InGa₂N₃ in R3, +2.4% biaxial strain in the (0001) plane by PBE => a 5.925 Å, c-axis lattice parameter 16.09 Å, ρ_calc 6.032 g/cm^3, mean distance to the closest neighbouring atom 2.018 Å, shortest center-to-vertex distance in the Ga coordination polyhedron 1.965 Å, maximum first-shell Ga–neighbour separation r_max 2.079 Å
Si2N2O in Cmc21, +2% uniaxial strain along [001], other dimensions held by PBEsol (remark: without LO-TO splitting) => ω_max(Γ) 1057 cm⁻¹
Be3ZnSe4 in P-43m by PET-OMat-S (machine-learned potential) => bulk elastic modulus 68 GPa
MnGa2O4 in Fd-3m, -3% uniaxial strain along [110] by PBEsol (remark: doubtful) => direction-averaged hole mass m_h (harmonic mean) 3.509 m_0